r²SCAN+rVV10 run on P63/mmc Re(0001) on Pm-3m SrZrO3(110) finished: shortest nearest-neighbor distance across the interface = 2.10 Å, interface dipole potential = 1.89 eV